Crystal; System; Method; Result
aqueous species FeCl₃(OH)(H₂O)⁻; trigonal bipyramidal, sextet; ωB97M-V/SMD//B3LYP-D4 with no outer waters; "partial charge on Fe from IAO population analysis 1.67 e; average net charge per Cl ligand from IAO population analysis -0.69 e; intrinsic atomic orbital (IAO) charge of the hydroxo ligand -0.63 e; net IAO charge on the coordinated water molecule 0.05 e; IAO charge on the most positive H 0.418 e; spin population on Fe 4.16"
[FeI₂(H₂O)₄]⁺ dissolved in water; octahedral structure, 2S + 1 = 6; ωB97M-V/SMD//B3LYP-D4 with no outer waters; "partial charge on Fe from IAO population analysis 1.66 e; average net charge per I ligand from IAO population analysis -0.55 e; mean q_IAO per H₂O ligand 0.11 e; IAO charge on the most positive H 0.448 e; spin population on Fe 4.18"
[Fe(C₄H₂O₄)(H₂O)₄]⁺ dissolved in water; "octahedral, sextet, ligand bound by 2 carboxyl O; ligand, in any protonation state: maleate"; ωB97M-V/SMD//B3LYP-D4 with no outer waters; "partial charge on Fe from IAO population analysis 1.95 e; intrinsic atomic orbital charge on the maleate ligand -1.43 e; mean q_IAO per H₂O ligand 0.12 e; IAO charge on the most positive H 0.448 e; spin population on Fe 4.35"